Task: estimate the rev-vdW-DF2 result for HfZr3STe7 [P3m1, #156] (pressurized to 1.5 GPa).
Answer: mean atomic volume 27.6 Å3/atom

Task: estimate the mBEEF result for Ta2MoAs6 [C222, #21].
Answer: N(E) within ~0.2 eV of EF 0.413 states/eV per atom

Task: estimate the GGA-PBEsol result for Cr3Au5 [Cmmm] (+3% biaxial strain in the (001) plane, other dimensions held) (remark: not the ground state).
Answer: N(E) within ~0.2 eV of EF 0.741 states/eV per atom, spin polarization ratio near the Fermi energy 48.67 %, maximum atom-resolved spin moment 3.656 Bohr magnetons, total energy per atom referenced to zero strain 24.45 meV per atom and average in-plane stress (tensile positive) 7.659 GPa

Task: estimate the GGA-PBEsol result for Cu4Ag2PdIn3Sn2 [Pm, #6] (+3% [001] uniaxial strain) (remark: doubtful).
Answer: total energy per atom referenced to zero strain 2.364 meV per atom